Nb6GaSn [Pm-3, No. 200] was studied in AM05, where its near-Fermi-level density of states (DOS, window half-width ≈ 0.2 eV) equals 1.554 states/eV per atom.
Within LDA, RuGe [C2/m, No. 12] is found to have a near-Fermi-level density of states (DOS, window half-width ≈ 0.2 eV) of 0.714 states/eV per atom.
Within LDA, epsilon-FeSi (at 12 GPa) is found to have a minimum optical phonon frequency ω_min at the Γ point (imaginary modes negative) of 226.2 cm⁻¹.
SnPb2TeO4Br2 [Amm2, No. 38] (+2.4% biaxial strain in the (100) plane, other dimensions held) was studied in PET-OMat-S (machine-learned potential), where its elastic strain energy equals 6.257 meV per atom and its mean biaxial stress (tension positive) equals 1.845 GPa.
Ag2SnSe2Te [Cmc21] (at 0.5 GPa) was studied in r2SCAN, where its theoretical E_gap equals 0.24 eV.
Sc2OsCu [P4/mmm, No. 123] was studied in HSEsol, where its theoretical E_gap equals 0.00 eV.
PtV2SnS8 [P2/m] was studied in HISS, where its theoretical E_gap equals 0.00 eV.
Within PBEsol, La5Nb2O12 [C2/m] (+0.75% uniaxial strain along [100]) is found to have a V/N of 15.3 Å³/atom.
BaAg2CuF8 [I-4, No. 82] was studied in HSE06, where its net spin moment equals 0.08 μB/atom.
Within WC, Hg4Mg2SeTe5 [Cm, No. 8] is found to have a theoretical E_gap of 0.18 eV.
Hg3Zn3SSe5 [P3m1] was studied in TPSS, where its theoretical E_gap equals 0.00 eV.
Within LDA, Cd2Hg2SeTe3 [P3m1] is found to have a V/N of 31.7 Å³/atom.
Within PET-OMat-S (machine-learned potential), Nb4Mo3Ru [Pmmm, No. 47] (remark: without LO-TO splitting) is found to have a top zone-centre optical mode of 249 cm⁻¹.
OsRhPtNi [Pmmm] was studied in r2SCAN, where its V/N equals 13.5 Å³/atom.
EuCuSCl [P4/nmm, No. 129] was studied in HSE06, where its largest on-site spin moment equals 6.714 μB.
Within HSE06, delta-WN (+1.5% uniaxial strain along [0001]) is found to have a near-Fermi-level density of states (DOS, window half-width ≈ 0.2 eV) of 0.439 states/eV per atom, an average v_F of 8.297 10⁵ m/s, an elastic strain energy of 3.623 meV per atom and a σ (uniaxial, tension positive) of 7.254 GPa.